DFT results

We ran r2SCAN+rVV10 on PdSnAs (space group P21/c) and found that its density is 8.22 g/cm³, its energy above competing phases is 13 meV/atom, its cohesive energy is 4.02 eV/atom and its states at Fermi level is 0.16 per eV per atom.
When Mg$_{2}$VN$_{3}$ (space group #36) (gap: G0W0) is calculated with the Bethe-Salpeter equation (on r2SCAN's bands), the binding energy of the lowest singlet exciton by the Bethe-Salpeter equation is 0.663 eV, the height of the first bright exciton above the lowest singlet is 13 meV, the separation of the lowest singlet from the first that isn't dark is 13 meV and the height of the lowest singlet exciton above the lowest triplet is 168.4 meV.